Simulation summary

the aqueous oxidation of the Si-Si bond of SiH2-SiH2 in the ring SiH2(SiH2)5 (a cluster model of amorphous silicon) by peracetic acid (3 further explicit waters, etchant at 1 mol/L, one-step oxidation) was studied in ωB97M-V/C-PCM//B3LYP-D4 (remark: this method missed its lab check), where its ΔG of the reactant complex vs. separated reactants (25 °C) equals 31.4 kJ mol⁻¹, its Gibbs energy of the transition state relative to the separated reactants (2 Si-O bonds form, Si-Si breaks, O-O breaks and 4 H transfers, 25 °C) equals 128.0 kJ mol⁻¹ and its relative Gibbs energy of the post-reaction complex (25 °C, separated reactants as zero) equals -449.6 kJ mol⁻¹.